rubidium mercury tin selenide (Rb2HgSnSe4) (space group I-42m, no. 121), (110)-oriented surface by r²SCAN (remark: may be polar) -> surface energy 0.7 J/m2
sodium nickel oxide (Na2NiO2) (space group Cmc21, no. 36), (130)-oriented surface, treated as non-magnetic by r2SCAN+rVV10 -> surface energy 1.1 J/m2
CsH2PO2(011) surface (space group Pnma, no. 62) by r²SCAN -> surface energy 0.2 J/m2
indium tin selenide (In2SnSe) (space group I-42d, no. 122), (111)-oriented surface by r2SCAN+rVV10 -> surface energy 0.6 J/m2
CaPd2Si (space group Pnma), (211) surface by r²SCAN -> surface energy 1.2 J/m2
Ba2AgTeO6(100) surface (space group I4/m, no. 87) by r²SCAN -> surface energy 1.0 J/m2
AgIn5Se8 (space group P-42m), (001) surface by r²SCAN (remark: may be polar) -> surface energy 0.3 J/m2
copper cadmium vanadium oxide (CuCdVO4) (space group Cmcm, no. 63), (111)-oriented surface by r2SCAN+U -> surface energy 0.7 J/m2
V3BO6 (space group Pnma), (001) surface by r²SCAN -> surface energy 1.7 J/m2
NaFe4Sb12 skutterudite(100) surface by r²SCAN -> surface energy 0.7 J/m2
Zr-Mn-Ga-Sn compound ZrMn6Ga2Sn4 (space group P6/mmm, no. 191), (10-11)-oriented surface by r²SCAN -> surface energy 1.0 J/m2
ScNbNi2Sn2 (space group R3m), (11-20) surface, no spin by r²SCAN -> surface energy 1.9 J/m2
barium lutetium oxide (Ba3Lu2O6) (space group I4/mmm, no. 139), (100)-oriented surface by r²SCAN -> surface energy 0.8 J/m2
Rb2AlH2F3(111) surface (space group Cmmm, no. 65) by r²SCAN -> surface energy 0.3 J/m2
Sc-Al compound Sc2Al3 (space group Fdd2, no. 43), (110)-oriented surface by r²SCAN -> surface energy 1.5 J/m2
Na-Li-Ag compound NaLi2Ag2 (space group P4/mmm, no. 123), (102)-oriented surface by r²SCAN (remark: perhaps lowered by a distortion) -> surface energy 0.5 J/m2